{"compound": "amorphous InGaZnO4", "system": "O atom (bonded to 1 In and 3 Zn; 3.90 Å from the defect) at an O vacancy holding one H (charge +1; as H on metal; the missing O was bonded to 1 In, 1 Ga and 1 Zn; nearest metals Ga at 1.8 Å, Zn at 2.1 Å, In at 2.4 Å, Zn at 3.0 Å and Ga at 3.5 Å)", "method": "r2SCAN", "remark": "not checked against measurements; a learned potential made the glass; includes a lasting rearrangement of the glass; without the cell's charged background, about 0.2 eV higher per unit of positive charge; with the core hole its sign may differ", "initial-state O 1s core-level shift (CLS) from the mean O binding energy in the defect-free film [eV]": -0.21, "initial-state oxygen 1s core-electron binding energy minus that of the same atom without the defect [eV]": 0.26}